Simulation summary

Compound & Symmetry & System & Theory & Remark & Result \\
\hline
zinc metasilicate (ZnSiO3) & Ibam, no. 72 & +1% uniaxial strain along [010] & SevenNet-0 (machine-learned potential) & doubtful & elastic strain energy 0.162 meV/atom; uniaxial normal stress (compression negative) 0.345 GPa \\
Sn3PO4F3 & R3 & -0.8% uniaxial strain along [1-100] & MACE-MPA-0 (machine-learned potential) & - & elastic strain energy 0.079 meV/atom; uniaxial normal stress (compression negative) -0.168 GPa \\
FeB-type YNi & - & +0.75% biaxial strain in the (100) plane & SevenNet-0 (machine-learned potential) & - & elastic strain energy 0.478 meV/atom; mean in-plane stress (negative in compression) 0.503 GPa \\
In4 S1 Se1 Te2 & Fmm2, no. 42 & +2% biaxial strain in the (010) plane & PET-OMat-S (machine-learned potential) & - & elastic strain energy 3.821 meV/atom; mean in-plane stress (negative in compression) 0.957 GPa \\
S2 Se1 Sn3 & P-3m1, no. 164 & +0.5% uniaxial strain along [11-20] & r2SCAN meta-GGA & - & elastic strain energy 0.122 meV/atom; uniaxial normal stress (compression negative) 0.322 GPa \\
zinc-blende cadmium sulphide & - & +0.75% biaxial strain in the (111) plane & DFT (PBE) & - & elastic strain energy 0.857 meV/atom; mean in-plane stress (negative in compression) 0.698 GPa \\
Cl3 H1 Rb4 & P4/mmm, no. 123 & -1.5% biaxial strain in the (100) plane, other dimensions held & DFT (PBE) & - & elastic strain energy 2.813 meV/atom; mean in-plane stress (negative in compression) -0.537 GPa \\
bcc tantalum metal & - & +1% biaxial strain in the (001) plane & EAM (force field) & - & elastic strain energy 2.560 meV/atom; mean in-plane stress (negative in compression) 2.282 GPa \\